Calculated properties

Q: What does ωB97M-V//r2SCAN+rVV10 give for the reaction Ga* + F* + HBr(g) → GaBr* + HF(g) at a top Ga atom (originally bonded to 5 F) on GaF3(01-12) at its fivefold site (2.01 nm² cell) (remark: not checked against measurements; a state may be metastable)?
A: The reaction energy of ligand uptake is -0.26 eV.

Task: estimate the HSE06-D3(BJ)//r2SCAN+rVV10 result for the reaction Ga* + F* + HCOOH(g) → Ga(HCOO)* + HF(g) at a top Ga atom (originally bonded to 3 N and 3 F) on 3/4-ML F-covered GaN(0001) (ML = one F per top Ga) (A = 1.40 nm² per surface cell) (remark: not checked against measurements; the polar slab has an unscreened field).
Answer: reaction energy of ligand uptake -1.54 eV

Q: What does rev-vdW-DF2//r2SCAN+rVV10 give for the reaction Pb* + F* + C2H6(g) → Pb(C2H5)* + HF(g) at a top Pb atom (originally bonded to 7 F) on β-PbF2 (111) facet (A = 1.35 nm² per surface cell) (remark: not checked against measurements; may include a rearrangement of the surface)?
A: The reaction energy of ligand uptake is 3.06 eV.

Task: estimate the ωB97M-V//r2SCAN+rVV10 result for the reaction Hf* + F* + H2O(g) → Hf(OH)* + HF(g) at a top Hf atom (originally bonded to 6 F; already out on the surface, 6.3 Å from its lattice site) on HfO2(-111) (monoclinic, fluorinated surface, 18.3 F/nm²) (rebuilt surface structure, A_cell = 1.31 nm²) (remark: not checked against measurements; the surface has many rebuilt forms, and lower ones may exist; the surface is metastable, as it has a lower form).
Answer: reaction energy of ligand uptake 0.34 eV

Task: estimate the r2SCAN+rVV10 result for the reaction Sr* + en(g) → Sr(en)* (en = ethylenediamine) at a top Sr atom (originally bonded to 7 F) on SrF2(111) slab (A = 1.29 nm² per surface cell) (remark: not checked against measurements).
Answer: reaction energy of ligand uptake -0.92 eV

Q: What does HSE06-D3(BJ)//r2SCAN+rVV10 give for the reaction HfBr3* + F* + SiBr4(g) → HfBr4* + SiFBr3(g) at a top Hf atom (originally bonded to 6 F) on amorphous HfOF2 (A = 1.39 nm² per surface cell) (remark: not checked against measurements; a state may be metastable; one site of one small amorphous model)?
A: The reaction energy of ligand uptake is 0.12 eV.

Q: What does r2SCAN+rVV10 give for the reaction Sn(NMe2)2* + F* + HNMe2(g) → Sn(NMe2)3* + HF(g) at a top Sn atom (originally bonded to 6 F) on SnF4(001) slab (A = 1.65 nm² per surface cell) (remark: not checked against measurements; a state may be metastable)?
A: The reaction energy of ligand uptake is 0.99 eV.

Q: What does RPBE//r2SCAN+rVV10 give for the reaction Y(hfac)* + F* + Hhfac(g) → Y(hfac)2* + HF(g) at the added Y atom (originally bonded to 6 F) on YF3(010) plus one YF3 unit (A = 1.66 nm² per surface cell) (remark: not checked against measurements)?
A: The reaction energy of ligand uptake is 1.30 eV.

Task: estimate the rev-vdW-DF2//r2SCAN+rVV10 result for the reaction Sn(dmae)* + Hdmae(g) → Sn(dmae)2* + H* (on O) (dmae = 2-dimethylaminoethoxide) at a top Sn atom (originally bonded to 5 O) on pristine rutile SnO2(110) (A = 1.29 nm² per surface cell) (remark: not checked against measurements; a state may be metastable; crowded by its periodic images; sensitive to the slab's thickness).
Answer: reaction energy of ligand uptake -0.10 eV

Task: estimate the RPBE//r2SCAN+rVV10 result for the reaction Cu* + Cl* + CH3SH(g) → Cu(SCH3)* + HCl(g) at a top Cu atom (originally bonded to 3 Cl) on CuCl(110) slab (A = 1.60 nm² per surface cell) (remark: not checked against measurements; the whole slab distorted, so it may not be the real surface).
Answer: reaction energy of ligand uptake -0.26 eV

Q: What does HSE06-D3(BJ)//r2SCAN+rVV10 give for the reaction CoI* + Cl* + HI(g) → CoI2* + HCl(g) at the added Co atom (originally bonded to 4 Cl) on CoCl2(10-14) plus one CoCl2 unit (A = 1.49 nm² per surface cell) (remark: not checked against measurements)?
A: The reaction energy of ligand uptake is -0.34 eV.

Task: estimate the ωB97M-V//r2SCAN+rVV10 result for the reaction Al* + F* + SiBr4(g) → AlBr* + SiFBr3(g) at a top Al atom (originally bonded to 6 F) on alpha-AlF3 (01-12), 6-fold coordinated site (A = 1.92 nm² per surface cell) (remark: not checked against measurements).
Answer: reaction energy of ligand uptake -0.21 eV

Task: estimate the ωB97M-V//r2SCAN+rVV10 result for the reaction Zn* + F* + SiCl4(g) → ZnCl* + SiFCl3(g) at a top Zn atom (originally bonded to 5 F) on ZnF2(101) (1.32 nm² cell) (remark: not checked against measurements).
Answer: reaction energy of ligand uptake -0.91 eV